Calculations on a Sn-for-Mg substitution (SnMg) in magnesia (Fm-3m) (charge 0, atom: Mg with 6 O at 1.97 to 2.12 Å, 4.3 Å from the defect) with r2SCAN ΔSCF (remark: such values missed their lab check, which had only other elements; the frozen core may make Mg's shifts 10 to 20% too large) yield a core-level Mg 2p binding-energy shift (relative to the perfect crystal) of -0.34 eV, an initial-state part of the Mg 2p shift (relative to the perfect crystal) of -0.24 eV and a final-state (screening) part of the Mg 2p shift (relative to the perfect crystal) of -0.10 eV.